First-principles data

crystal	space group	system	functional	remark	net p spin on the atom (in its PAW sphere) [electrons]
monoclinic HfO₂	-	oxygen self-interstitial next to tungsten at the hafnium position, charge +1, spin 1/2, about C1 symmetry, nucleus: O with 1 O at 2.03 Å and 3 Hf at 2.09 to 2.19 Å, 2.03 Å from the atom with the most spin	hybrid DFT (HSE06)	this charge is never the stable one	0.349
bixbyite In₂O₃	-	zinc at the indium position next to magnesium at the indium position, charge -1, spin 1/2, on the In site with 6 O at a mean 2.18 Å and the In site with 6 O at a mean 2.19 Å, about C1 symmetry, nucleus: O with 1 Zn at 2.10 Å, 1 Mg at 2.12 Å and 2 In at 2.14 to 2.20 Å, 2.87 Å from the atom with the most spin	hybrid DFT (HSE06)	this charge is never the stable one	0.035
α-Al2O3	R-3c	Ga on Al's site next to N on O's site, charge +2, spin 1/2, about C1 symmetry, nucleus: O with 4 Al at 1.84 to 2.01 Å, 2.41 Å from the atom with the most spin	hybrid DFT (HSE06)	-	0.066
monoclinic ZrO₂	-	bismuth at the zirconium position, charge 0, spin 1/2, about C1 symmetry, nucleus: O with 2 Zr at 2.03 to 2.14 Å and 1 Bi at 2.13 Å, 2.13 Å from the atom with the most spin	hybrid DFT (HSE06)	this charge is never the stable one	0.100
w-AlN	-	hafnium at the aluminum position next to beryllium at the aluminum position, charge -1, spin 1/2, about C1 symmetry, nucleus: N with 4 Al at 1.87 to 1.90 Å, 3.5 Å from the atom with the most spin	hybrid DFT (HSE06)	-	0.014
rutile SnO₂	P4₂/mnm	cadmium at the tin position, charge -1, spin 1/2, about C2h symmetry, nucleus: O with 2 Sn at 2.01 Å and 1 Cd at 2.16 Å, 3.05 Å from the atom with the most spin, mean of 2 alike	hybrid DFT (HSE06)	-	0.080
hafnon (HfSiO₄)	-	phosphorus at the silicon position next to lanthanum at the hafnium position, charge +1, spin 1/2, about C2v symmetry, nucleus: O with 1 Si at 1.62 Å, 1 Hf at 2.20 Å and 1 La at 2.29 Å, 2.64 Å from the atom with the most spin, mean of 2 alike	hybrid DFT (HSE06)	-	0.145
wurtzite GaN	P6₃mc	fluorine at the nitrogen position next to calcium at the gallium position, charge 0, spin 1/2, about C1 symmetry, nucleus: N with 4 Ga at 1.93 to 1.96 Å, 1.96 Å from the atom with the most spin, the higher in isotropic coupling's size of 2 such	hybrid DFT (HSE06)	this charge is never the stable one	0.056
InGaZnO4	P2/m	Li on Zn's site next to Zn on Ga's site, Ga and Zn ordered in rows, charge -1, spin 1/2, about C1 symmetry, nucleus: O with 2 Ga at 1.85 to 1.90 Å and 1 Zn at 1.99 Å, 2.83 Å from the atom with the most spin	hybrid DFT (HSE06)	-	0.023
MgO	Fm3̄m	sodium at the magnesium position next to boron at the magnesium position, charge -1, spin 1/2, about Cs symmetry, nucleus: O with 5 Mg at 1.95 to 2.05 Å, 2.75 Å from the atom with the most spin, mean of 2 alike	hybrid DFT (HSE06)	-	0.021
HfZrO₄	Pc	chromium at the hafnium position, polar orthorhombic phase, Hf and Zr in alternate (001) planes, charge -2, spin 2, about C1 symmetry, nucleus: O with 1 Cr at 2.05 Å, 1 Hf at 2.07 Å and 1 Zr at 2.07 Å, 2.05 Å from the atom with the most spin	hybrid DFT (HSE06)	-	-0.006
monoclinic Ga₂O₃	-	silicon at the gallium position next to beryllium at the gallium position, charge +1, spin 1/2, on the Ga site with 4 O at a mean 1.84 Å and the Ga site with 4 O at a mean 1.84 Å, about Cs symmetry, nucleus: Be with 3 O at 1.60 to 1.64 Å, part of the defect, 2.04 Å from the atom with the most spin	hybrid DFT (HSE06)	-	-0.004
low quartz (SiO₂)	-	lithium interstitial defect next to gallium at the silicon position, charge +1, spin 1/2, about C1 symmetry, nucleus: O with 1 Si at 1.70 Å and 1 Ga at 1.93 Å, with the most spin	hybrid DFT (HSE06)	HSE06, which gave the structure, may spread the hole too far	0.666
rutile TiO₂	-	magnesium at the titanium position next to magnesium at the titanium position, charge -1, spin 1/2, about C1 symmetry, nucleus: O with 3 Ti at 1.91 to 2.05 Å, 2.94 Å from the atom with the most spin	hybrid DFT (HSE06)	this charge is never the stable one	0.021